Crystal & Symmetry & System & Functional & Remark & Result \\
\hline
Pt7Al & Fm-3m & Ge substituting for Al, 1 in 4 & r2SCAN+SOC & - & electronic DOS in a window of about ±0.4 eV centered on the Fermi energy 0.900 states/eV per atom \\
NbCo2Sn & Pmma & neutral Nb vacancy (14-fold site), 32-atom cell & TM & - & electronic DOS in a window of about ±0.4 eV centered on the Fermi energy 0.497 states/eV per atom; near-E$_{F}$ spin polarization -14.06 %; total spin magnetic moment of the cell 16.07 μB; maximum spin magnetic moment on a single atom 1.183 μB \\
Cu3Au-type Ni$_{3}$Pt & - & $\mathrm{Mn_{Ni}}$, on 1 of 24 sublattice sites & r2SCAN & - & electronic DOS in a window of about ±0.4 eV centered on the Fermi energy 1.079 states/eV per atom; near-E$_{F}$ spin polarization -69.06 %; total spin magnetic moment of the cell 25.84 μB; maximum spin magnetic moment on a single atom 3.792 μB \\
Pd$_{12}$VY$_{3}$ & P4/mmm, no. 123 & neutral $\mathrm{v_{Pd}}$ (site 1 of 5), 32-atom simulation cell & r2SCAN & - & electronic DOS in a window of about ±0.4 eV centered on the Fermi energy 0.463 states/eV per atom \\
Cu$_{3}$AgNi & Cm, no. 8 & - & HSE06 & - & electronic DOS in a window of about ±0.4 eV centered on the Fermi energy 0.239 states/eV per atom; near-E$_{F}$ spin polarization -6.21 %; maximum spin magnetic moment on a single atom 1.116 μB \\
Al$_{4}$W & Cm, no. 8 & $\mathrm{Mo_{W}}$ (10-fold site), on 1 of 6 sublattice sites & GAM & - & electronic DOS in a window of about ±0.4 eV centered on the Fermi energy 0.343 states/eV per atom \\
Hf$_{4}$SiN$_{2}$ & Cmcm, no. 63 & $\mathrm{In_{Si}}$, on 1 of 4 sublattice sites & HSE12s & - & electronic DOS in a window of about ±0.4 eV centered on the Fermi energy 0.324 states/eV per atom \\
Al$_{2}$Nb$_{2}$Ti$_{3}$ & R-3m, no. 166 & - & r2SCAN & - & electronic DOS in a window of about ±0.4 eV centered on the Fermi energy 0.995 states/eV per atom \\
Nb2V4MoMn & Cmmm & - & AM05 & - & electronic DOS in a window of about ±0.4 eV centered on the Fermi energy 1.043 states/eV per atom \\
W$_{2}$NCl$_{8}$ & P-1, no. 2 & - & BEEF-vdW & - & electronic DOS in a window of about ±0.4 eV centered on the Fermi energy 0.595 states/eV per atom \\
BaMg4In8 & C2/m & neutral Mg interstitial, 26-atom cell & MS1 & doubtful & electronic DOS in a window of about ±0.4 eV centered on the Fermi energy 0.377 states/eV per atom \\
MoV$_{4}$Zr & F-43m, no. 216 & neutral $\mathrm{v_{Mo}}$, 24-atom simulation cell & LDA & - & electronic DOS in a window of about ±0.4 eV centered on the Fermi energy 1.381 states/eV per atom \\
Nb2C & Pnma & V substituting for Nb (site 2 of 2), 1 in 16 & r2SCAN & - & electronic DOS in a window of about ±0.4 eV centered on the Fermi energy 0.393 states/eV per atom \\
magnetite (Fe$_{3}$O$_{4}$) & - & $\mathrm{Br_{O}}$, on 1 of 16 sublattice sites & PBEsol & doubtful: the cells may be in different spin or electronic states, so their differences needn't come from the stated change & electronic DOS in a window of about ±0.4 eV centered on the Fermi energy 0.841 states/eV per atom; near-E$_{F}$ spin polarization -58.65 %; total spin magnetic moment of the cell 38.61 μB; maximum spin magnetic moment on a single atom 3.672 μB \\
Pd3Tl2SeS & R3m & - & HSE06 & - & electronic DOS in a window of about ±0.4 eV centered on the Fermi energy 0.402 states/eV per atom; VRH shear modulus G 10.46 GPa; Hill-averaged Young's modulus 29.53 GPa; maximum zone-centre phonon frequency ω$_{max}$ of the modelled cell 334.9 cm^-1; mixing energy relative to Pd$_{3}$Tl$_{2}$Se$_{2}$ and Pd$_{3}$Tl$_{2}$S$_{2}$ in the R-3m structure 1.908 meV atom⁻¹; ν$_{VRH}$ 0.411 \\
CoMg & Fd-3m, no. 227 & neutral $\mathrm{N_{i}}$, 24-atom simulation cell & r2SCAN+rVV10 & - & electronic DOS in a window of about ±0.4 eV centered on the Fermi energy 0.579 states/eV per atom; near-E$_{F}$ spin polarization -42.40 %; maximum spin magnetic moment on a single atom 1.911 μB \\
NiK$_{4}$O$_{4}$ & C2/m, no. 12 & - & LDA & - & electronic DOS in a window of about ±0.4 eV centered on the Fermi energy 0.654 states/eV per atom; near-E$_{F}$ spin polarization -82.71 %; maximum spin magnetic moment on a single atom 0.849 μB \\
Y$_{6}$Sb$_{2}$As$_{3}$Te & P-1, no. 2 & - & HSE06 & - & electronic DOS in a window of about ±0.4 eV centered on the Fermi energy 0.179 states/eV per atom \\
CrFePd2Pt4 & P4/mmm & - & MS-PBEl & - & electronic DOS in a window of about ±0.4 eV centered on the Fermi energy 0.936 states/eV per atom; near-E$_{F}$ spin polarization 18.16 %; maximum spin magnetic moment on a single atom 3.497 μB \\
Zn$_{6}$Mg$_{6}$Ca & P6/mmm, no. 191 & neutral $\mathrm{Ca_{Zn}}$, 39-atom simulation cell & r2SCAN & - & electronic DOS in a window of about ±0.4 eV centered on the Fermi energy 0.319 states/eV per atom \\
SnVMo$_{2}$S$_{8}$ & Imm2, no. 44 & - & r2SCAN & - & electronic DOS in a window of about ±0.4 eV centered on the Fermi energy 0.211 states/eV per atom; near-E$_{F}$ spin polarization 34.63 %; maximum spin magnetic moment on a single atom 1.233 μB \\
CaFeIrP2 & I-4m2 & neutral P-on-Fe antisite, 25-atom cell & r2SCAN & - & electronic DOS in a window of about ±0.4 eV centered on the Fermi energy 0.412 states/eV per atom \\
Zr$_{2}$HfN$_{3}$ & P-6m2, no. 187 & - & PBEsol & - & electronic DOS in a window of about ±0.4 eV centered on the Fermi energy 0.245 states/eV per atom \\
Hf$_{2}$CSn & R-3m, no. 166 & neutral $\mathrm{V_{C}}$, 28-atom simulation cell & r2SCAN+SOC & doubtful: the average over energy may be far from the value at the Fermi level itself, and can even change the other way & electronic DOS in a window of about ±0.4 eV centered on the Fermi energy 0.424 states/eV per atom \\
GaPdY$_{2}$ & P2$_{1}$/m, no. 11 & $\mathrm{Au_{Pd}}$, on 1 of 8 sublattice sites & PBEsol & - & electronic DOS in a window of about ±0.4 eV centered on the Fermi energy 0.676 states/eV per atom \\
Ni2ZnAl2 & P4/mbm & - & r2SCAN & - & electronic DOS in a window of about ±0.4 eV centered on the Fermi energy 0.244 states/eV per atom \\
YCaSe$_{2}$ & P4/mmm, no. 123 & $\mathrm{Pb_{Ca}}$, on 1 of 8 sublattice sites & rev-vdW-DF2 & - & electronic DOS in a window of about ±0.4 eV centered on the Fermi energy 0.324 states/eV per atom \\
IrRuCaSi$_{2}$ & I-4m2, no. 119 & neutral $\mathrm{Si_{Ru}}$, 25-atom simulation cell & r2SCAN+SOC & - & electronic DOS in a window of about ±0.4 eV centered on the Fermi energy 0.387 states/eV per atom \\
CuCo$_{3}$S$_{8}$ & R-3, no. 148 & $\mathrm{Te_{S}}$ (next to 3 Co and 1 S), on 1 of 16 sublattice sites & HISS & - & electronic DOS in a window of about ±0.4 eV centered on the Fermi energy 0.227 states/eV per atom \\
Mo3VSe4Te4 & P1 & neutral Te vacancy (site 3 of 4), 24-atom cell & LDA & - & electronic DOS in a window of about ±0.4 eV centered on the Fermi energy 0.470 states/eV per atom; total spin magnetic moment of the cell 0.000 μB; maximum spin magnetic moment on a single atom 0.000 μB \\
PbFCl-type EuOCl & P4/nmm & neutral Li interstitial, 24-atom cell & mBEEF & - & electronic DOS in a window of about ±0.4 eV centered on the Fermi energy 0.790 states/eV per atom; near-E$_{F}$ spin polarization 100 %; total spin magnetic moment of the cell 49 μB; maximum spin magnetic moment on a single atom 6.200 μB \\
Al$_{2}$AgZr$_{2}$ & P4/mbm, no. 127 & - & LDA & - & electronic DOS in a window of about ±0.4 eV centered on the Fermi energy 0.527 states/eV per atom \\